Computed values

| Formula | Symmetry | System | Theory | Remark | Formation enthalpy [eV/atom] |
|---|---|---|---|---|---|
| Li4MgBi3 | I4/mmm | - | RPBE | - | -0.31 |
| monoclinic Sn2ZrHfS8 | Pm | freestanding sheet, 1L nanosheet | rev-vdW-DF2 | doubtful: it includes the strain energy of another functional's geometry | -0.97 |
| tetragonal BiInCuZr | P4/nmm | - | DFT-PBE | - | -0.11 |
| monoclinic Al6PAs2Sb3 | Pm | - | TPSS | doubtful: it includes the strain energy of another functional's geometry | -0.30 |
| monoclinic HfSi2N4 | Pm | - | optB86b-vdW | doubtful: it includes the strain energy of another functional's geometry | -1.23 |
| monoclinic Al6PAs5 | Pm | - | PET-OMat-S (machine-learned potential) | - | -0.50 |
| rhombohedral AlBiO3 | R3c | - | optB88-vdW | doubtful: it includes the strain energy of another functional's geometry | -2.32 |
| rhombohedral SnPbSeTe | R3m | - | DFT-PBEsol | - | -0.41 |